Task: estimate the r2SCAN result for N solute at the Σ5(310)[001] STGB in fcc Rh (areal solute density 1/0.91 nm⁻²) (remark: only its sign was checked against measurements).
Answer: Rice-Wang change in work of separation per solute atom, solute left in its as-cleaved position (negative if embrittling) -1.05 eV and solute-induced change in work of separation, without solute migration to a more stable surface site -0.18 J/m^2

Task: estimate the PBEsol result for Ta-doped Σ3 (112)[1-10] symmetric tilt grain boundary of fcc Cu (areal solute density 1/0.63 nm⁻²) (remark: only its sign in r2SCAN was checked against measurements).
Answer: change in Griffith work of interfacial separation per solute atom (Rice-Wang, negative if embrittling), solute at the energetically preferred site on either fracture surface 0.17 eV

Task: estimate the RPBE result for the Σ5 (310)[001] symmetric tilt coincidence-site-lattice boundary in CsCl-type RuAl with Mg occupying the Al site (areal solute density 1/0.84 nm⁻²) (remark: not checked against measurements).
Answer: change in Griffith work of interfacial separation per solute atom (Rice-Wang, negative if embrittling), solute at the energetically preferred site on either fracture surface -0.35 eV

Q: What does r2SCAN give for Ti at the Σ17 (530)[001] STGB in bcc Mo (areal solute density 1/0.87 nm⁻²) (remark: only its sign was checked against measurements)?
A: The change in Griffith work of interfacial separation per solute atom (Rice-Wang, negative if embrittling), solute at the energetically preferred site on either fracture surface is -0.35 eV and the change in the Griffith work of interfacial separation due to the solute (most stable site on either fracture surface) is -0.06 J/m^2.

Task: estimate the RPBE result for Cl substituting for Ru at the coincidence interface of RuAl(110) with N-terminated TiN(111) (one solute atom per 1.64 nm², matched at 13:21 surface cells, rotated by 11.3°, TiN strained by 1.7% and -1.2%) (remark: the same calculation in r2SCAN missed its lab check; an idealized interface, with no sites tried inside the TiN).
Answer: effect of solute on work of separation, per solute atom, Rice-Wang (positive = cohesion-enhancing, negative = embrittling), TiN-side fracture surface carrying the solute -2.24 eV

Task: estimate the PBEsol result for Cl on the Si sublattice at the Σ3 (112)[1-10] symmetric tilt GB of CaF2-type CoSi2 (areal solute density 1/1.04 nm⁻²) (remark: not checked against measurements; the fracture surfaces are metastable).
Answer: Rice-Wang change in work of separation per solute atom, solute left in its as-cleaved position (negative if embrittling) -2.25 eV

Q: What does RPBE give for C interstitial solute at the (111) TB in MnP-type NiSi (areal solute density 1/1.14 nm⁻²) (remark: not checked against measurements; the cut leaves faces that lie above the crystal's plain ones)?
A: The change in Griffith work of interfacial separation per solute atom (Rice-Wang, negative if embrittling), solute at the energetically preferred site on either fracture surface is -0.76 eV.

Q: What does r2SCAN give for interstitial H at the coincidence interface of Al3Sc(111) with Si-terminated 3C-SiC(111) (one solute atom per 1.16 nm², matched at 4:13 surface cells, rotated by 13.9°, SiC strained by 4.1% and 4.1%) (remark: this method missed its lab check; an idealized interface, with no sites tried inside the SiC; the conductor would break within itself first; includes a transfer of charge that parted faces wouldn't have)?
A: The effect of solute on work of separation, per solute atom, Rice-Wang (positive = cohesion-enhancing, negative = embrittling), SiC-side fracture surface carrying the solute is -1.30 eV and the change in interfacial work of separation ΔW_sep per area, solute on the SiC side after fracture is -0.18 J/m^2.

Q: What does r2SCAN give for Al substituting for Si at the B20 CoSi(001)/Ti-terminated TiN(111) coincidence interface (solute coverage 1 atom per 1.15 nm², 6:15 coincidence cell, 0° rotation, TiN strained 1.5% and -2.4%) (remark: this method missed its lab check; an idealized interface, with no sites tried inside the TiN; the host has moments that may be an artifact; the interface was relaxed in a higher electronic state; the conductor would break within itself first)?
A: The effect of solute on work of separation, per solute atom, Rice-Wang (positive = cohesion-enhancing, negative = embrittling), TiN-side fracture surface carrying the solute is 2.47 eV and the change in interfacial work of separation ΔW_sep per area, solute on the TiN side after fracture is 0.34 J/m^2.

Q: What does PBEsol give for S_Cu at the (101)[010] symmetric tilt grain boundary in θ-CuAl2 (areal solute density 1/0.92 nm⁻²) (remark: not checked against measurements; a lower structure of the clean boundary exists)?
A: The Rice-Wang change in work of separation per solute atom, solute left in its as-cleaved position (negative if embrittling) is -1.46 eV.

Q: What does r2SCAN give for interstitial H at the metastable form of the coincidence interface of Al-terminated θ-CuAl2(001) with Ta-terminated WC-type TaN(0001) (solute coverage 1 atom per 1.08 nm², 3:15 coincidence cell, 15° rotation, TaN strained 0.1% and -3.7%) (remark: this method missed its lab check; an idealized interface, with no sites tried inside the TaN; the clean interface may be only metastable; the fracture surfaces are metastable; the host has moments that may be an artifact; the conductor would break within itself first)?
A: The effect of solute on work of separation, per solute atom, Rice-Wang (positive = cohesion-enhancing, negative = embrittling), CuAl2-side fracture surface carrying the solute is -0.25 eV and the change in interfacial work of separation ΔW_sep per area, solute on the CuAl2 side after fracture is -0.04 J/m^2.

Q: What does r2SCAN give for S at the (11-24)[1-100] symmetric tilt grain boundary in hcp Ru (one solute atom per 0.65 nm²) (remark: only its sign was checked against measurements; the host has moments that may be an artifact)?
A: The change in Griffith work of interfacial separation per solute atom (Rice-Wang, negative if embrittling), solute at the energetically preferred site on either fracture surface is -2.48 eV and the change in the Griffith work of interfacial separation due to the solute (most stable site on either fracture surface) is -0.62 J/m^2.